First-principles data

compound & symmetry & case & theory & surface energy γ [J/m2] \\
\hline
B2 RuTa & Pm$\bar{3}$m & (100) slab, outermost layer half a plane of Ru, subsurface Ta & DFT (r2SCAN) & 2.54 \\
skutterudite rhodium triphosphide & - & (100) slab, outermost layer half a plane of P, subsurface P and Rh & DFT (r2SCAN) & 1.47 \\
MnMgGe$_2$O$_6$ & C2/c & (110) slab, outermost layer O, subsurface Mn & r2SCAN+U & 0.83 \\
SnGa$_2$MgAs$_4$ & I$\bar{4}$2m & (101) slab, outermost layer half a plane of Mg, subsurface As & r2SCAN+rVV10 & 1.03 \\
Tb$_5$Sb$_3$ & P6$_3$/mcm & (10$\bar{1}$1) slab, outermost layer half a plane of Tb, subsurface Sb & r2SCAN+rVV10 & 1.25 \\
La3RhO6 & R-3 & (21-34) surface, ending in La3RhO6 over La3RhO6 & DFT (r2SCAN) & 1.04 \\
SrAgBi & P63/mmc & (10-10) surface, ending in Ag (out of AgBi) over Bi (out of AgBi) and 2 Sr & r2SCAN+rVV10 & 0.84 \\
SrKPS$_4$ & Pnma & (100) slab, outermost layer K, subsurface S & r2SCAN+rVV10 & 0.24 \\
NiBF$_5$ & C2/c & (100) slab, outermost layer F, subsurface NiBF$_3$ & r2SCAN+U & 0.36 \\
FeSnRuO6 & P42nm & (110) surface, ending in O (out of 3 O) over 2 O (out of 3 O) and Fe2Sn2Ru2O6 & DFT (r2SCAN) & 1.06 \\
stannite-type SnHgCu$_2$S$_4$ & - & (001) slab, outermost layer half a plane of Cu, subsurface 2 S & DFT (r2SCAN) & 0.33 \\
YGe2 & Cmmm & (110) surface, ending in half a plane of Ge over Ge and Ge & DFT (r2SCAN) & 1.06 \\
Mn$_2$MgSe$_3$ & Immm & (101) slab, outermost layer MnSe, subsurface MgSe & DFT (r2SCAN) & 0.58 \\
CaSb2O4 & C2/m & (100) surface, ending in Sb over SbO2 & r2SCAN+rVV10 & 0.16 \\
La3SbN2 & Pmmn & (001) surface, ending in Sb over 2 La & DFT (r2SCAN) & 0.73 \\
Sr$_5$Si$_3$ & I4/mcm & (001) slab, outermost layer half a plane of Si, subsurface 2 Sr & DFT (r2SCAN) & 0.76 \\
Bi$_2$Mn$_2$Ca & P2$_1$/m & (001) slab, outermost layer Bi, subsurface Mn & DFT (r2SCAN) & 0.48 \\
Ta$_4$CaO$_{11}$ & P6$_3$22 & (11$\bar{2}$0) slab, outermost layer 2 O, subsurface half a plane of O, 2 Ta, 2 O, Ta and 2 O & DFT (r2SCAN) & 1.09 \\
AlSr$_3$As$_3$ & Cmce & (100) slab, outermost layer 2 Sr, subsurface 2 As & r2SCAN+rVV10 & 0.59 \\
CoAlSi & P21/m & (001) surface, ending in Al over CoSi & DFT (r2SCAN) & 1.59 \\
ZrSnGe2O7 & C2 & (100) surface, ending in O over half a plane of O, Ge, half a plane of O and ZrSnO & DFT (r2SCAN) & 0.94 \\
ordered CoGa$_{0.5}$Al$_{0.5}$ & Fm$\bar{3}$m & (110) slab, outermost layer Co$_2$GaAl, subsurface Co$_2$GaAl & DFT (r2SCAN) & 2.00 \\
nickel phosphorus triselenide & C2/m & (130) slab, outermost layer 2 Se, subsurface Se & r2SCAN+rVV10 & 0.57 \\
TcCs$_2$F$_6$ & P$\bar{3}$m1 & (0001) slab, outermost layer Cs, subsurface 3 F & DFT (r2SCAN) & 0.13 \\